First-principles data

1. WIn2CeO8 (Cmmm, #65): r2SCAN shifted to the HSE06 gap direct absorption edge (α = 1 μm⁻¹) 4.12 eV, calculated absorption onset energy minus bandgap 0.44 eV, direct absorption edge (α = 10 μm⁻¹) 4.93 eV, direct-transition absorption coefficient α(589 nm) 0.00 per μm, photovoltaic efficiency limit of a 0.5 μm film from direct optical transitions 0.0 %
2. BaGeN2 (Cmce, #64): DFT-r2SCAN N 2p orbital occupancy per atom 4.5, centre of gravity of the occupied N 2p states with respect to the top of the valence band -2.05 eV
3. PaPo2 (Immm, #71): r2SCAN+rVV10 Pa 6d orbital occupancy per atom 2.7, occupied Pa 6d band centre relative to E_F -3.34 eV, Pa 5f orbital occupancy per atom 1.8, occupied Pa 5f band centre relative to E_F -0.76 eV, Po 6p orbital occupancy per atom 4.1, occupied Po 6p band centre relative to E_F -2.99 eV
4. TbAgSn (P63mc): DFT-r2SCAN g(E_F) 0.12 per eV per atom
5. BiKrF7 (P21/c): r2SCAN+rVV10 shifted to the HSE06 gap direct absorption edge (α = 1 μm⁻¹) 4.90 eV, calculated absorption onset energy minus bandgap 0.16 eV, direct absorption edge (α = 10 μm⁻¹) 5.16 eV, direct-transition absorption coefficient α(589 nm) 0.00 per μm, photovoltaic efficiency limit of a 0.5 μm film from direct optical transitions 0.0 %
6. ZrKF5 (P-1, #2): DFT-r2SCAN distance between the nearest zirconium and fluorine atoms 1.97 angstrom, distance between the nearest potassium and fluorine atoms 2.57 angstrom
7. BiLa2Se (R-3m, #166): r2SCAN+rVV10 CIELAB lightness L* 63, CIELAB red-green coordinate a* -5, b* coordinate in CIELAB colour space -3, chroma C* 6
8. ZnRb2Se2 (Ibam, #72): r2SCAN+rVV10 shifted to the HSE06 gap direct absorption edge (α = 1 μm⁻¹) 3.24 eV, calculated absorption onset energy minus bandgap 0.07 eV, direct absorption edge (α = 10 μm⁻¹) 4.10 eV, direct-transition absorption coefficient α(589 nm) 0.00 per μm, photovoltaic efficiency limit of a 0.5 μm film from direct optical transitions 2.5 %